At the PET-MAD-S 1.6+D3(BJ) (machine-learned potential) level, Ca2SeF2 [I4/mmm] shows a lowest optical phonon at the zone centre (negative if imaginary) of 102.8 cm⁻¹, a mean lattice thermal conductivity at 300 K of 7.116 W/(m K), a lattice thermal conductivity across the c axis at 300 K of 8.370 W/(m K), a lattice thermal conductivity along the c axis at 300 K of 4.608 W/(m K) and a mean lattice thermal conductivity at 300 K with a single isotope of each element of 7.264 W/(m K).

At the r²SCAN level, CsMgSbBr6 [P312] shows a lowest optical phonon at the zone centre (negative if imaginary) of 27.86 cm⁻¹, a mean electronic relative permittivity of 3.191, a long-wavelength refractive index (mean over directions) of 1.786 and a birefringence (extraordinary less ordinary index) of -0.193.

At the MACE-MPA-0 (machine-learned potential) level, Li<sub>2</sub>NNa [I-4m2, #119] shows a lowest optical phonon at the zone centre (negative if imaginary) of 151.4 cm⁻¹.

At the PBEsol level, B<sub>2</sub>Ba<sub>2</sub>CaO<sub>6</sub> [R-3m, #166] shows a lowest optical phonon at the zone centre (negative if imaginary) of 56.38 cm⁻¹, a mean electronic relative permittivity of 3.521, a long-wavelength refractive index (mean over directions) of 1.876 and a birefringence (extraordinary less ordinary index) of -0.145.

At the HSEsol level, CaHg<sub>3</sub>La<sub>2</sub> [P4/mmm, #123] shows a lowest optical phonon at the zone centre (negative if imaginary) of 44.36 cm⁻¹.

According to r²SCAN, ordered AlAs<sub>0.5</sub>Sb<sub>0.5</sub> [Pmn2<sub>1</sub>, #31] has a lowest optical phonon at the zone centre (negative if imaginary) of 66.92 cm⁻¹, a mean lattice thermal conductivity at 300 K of 40.92 W/(m K) and a mean lattice thermal conductivity at 300 K with a single isotope of each element of 41.89 W/(m K).

According to HSE06+D3, Br<sub>2</sub>ClSi [C2/m, #12] (at a pressure of 1.5 GPa) has a lowest optical phonon at the zone centre (negative if imaginary) of 23.26 cm⁻¹.

At the HSE06 level, CoF<sub>6</sub>Pt [R-3, #148] (biaxially strained by -1.6% in the (10-10) plane) shows a lowest optical phonon at the zone centre (negative if imaginary) of 132.4 cm⁻¹.

According to SOGGA, β-beryllium monoxide has a lowest optical phonon at the zone centre (negative if imaginary) of 176.8 cm⁻¹, a mean electronic relative permittivity of 3.073, a long-wavelength refractive index (mean over directions) of 1.753 and a birefringence (extraordinary less ordinary index) of -0.016. Experiment gives BeO (P63mc) an electronic permittivity of 2.95 (square of refractive index) and a size of the birefringence of 0.014 (single crystal). Experiment gives BeO (hexagonal, P63mc) a refractive index of 1.719 (293 K).

At the PBEsol level, NbO<sub>5</sub>V [Ama2, #40] (under biaxial strain of +3.6% in the (001) plane, other dimensions fixed) shows a lowest optical phonon at the zone centre (negative if imaginary) of 95.61 cm⁻¹, a mean electronic relative permittivity of 3.627 and a long-wavelength refractive index (mean over directions) of 1.905.

At the PBEsol level, Ag<sub>3</sub>Ti [P6<sub>3</sub>/mmc, #194] (biaxially strained by +1% in the (0001) plane) shows a lowest optical phonon at the zone centre (negative if imaginary) of 64.02 cm⁻¹.

At the r²SCAN level, CsPZn [P6<sub>3</sub>/mmc, #194] shows a lowest optical phonon at the zone centre (negative if imaginary) of 42.24 cm⁻¹.

At the HISS level, BaSrZn [F-43m, #216] shows a lowest optical phonon at the zone centre (negative if imaginary) of 86.46 cm⁻¹.

According to HSE06, CaCu<sub>2</sub>Ga<sub>2</sub>Sr [P-3m1, #164] has a lowest optical phonon at the zone centre (negative if imaginary) of 73.22 cm⁻¹.

At the HSE06+D3 level, AlClS [P3m1, #156] (+1.5% uniaxial deformation along [1-100], cell otherwise fixed) shows a lowest optical phonon at the zone centre (negative if imaginary) of 80.57 cm⁻¹.

According to HSE06, GePtTa [P2<sub>1</sub>/m, #11] has a lowest optical phonon at the zone centre (negative if imaginary) of 67.69 cm⁻¹.

According to HSE06, Ga<sub>2</sub>Ir<sub>2</sub>Sc [I4/mmm, #139] has a lowest optical phonon at the zone centre (negative if imaginary) of 62.46 cm⁻¹.

According to HSE06, Mg<sub>4</sub>MnSe<sub>2</sub>Te<sub>3</sub> [Imm2, #44] (remark: not the ground state) has a lowest optical phonon at the zone centre (negative if imaginary) of 39.73 cm⁻¹.

According to rVV10, As<sub>4</sub>Se<sub>5</sub> [P2<sub>1</sub>/m, #11] (at a pressure of 1.5 GPa) has a lowest optical phonon at the zone centre (negative if imaginary) of 17.01 cm⁻¹.

At the r²SCAN level, OSSr<sub>2</sub> [R-3m, #166] shows a lowest optical phonon at the zone centre (negative if imaginary) of 102.7 cm⁻¹, a mean lattice thermal conductivity at 300 K of 3.276 W/(m K), a lattice thermal conductivity across the c axis at 300 K of 2.882 W/(m K), a lattice thermal conductivity along the c axis at 300 K of 4.062 W/(m K) and a mean lattice thermal conductivity at 300 K with a single isotope of each element of 3.283 W/(m K).

According to PBEsol, Ag5Pd [P-62m] (on the lattice of Ag5In) has a lowest optical phonon at the zone centre (negative if imaginary) of 65.30 cm⁻¹.

At the r²SCAN level, CHf<sub>3</sub>Zr [Pm-3m, #221] shows a lowest optical phonon at the zone centre (negative if imaginary) of 67.57 cm⁻¹.

At the r²SCAN level, In2AlBi3 [Cm] (constrained to the In2AlSb3 lattice) shows a lowest optical phonon at the zone centre (negative if imaginary) of 31.50 cm⁻¹.

According to SevenNet-0 (machine-learned potential), AuLiO<sub>2</sub> [Cmcm, #63] has a lowest optical phonon at the zone centre (negative if imaginary) of -109.6 cm⁻¹.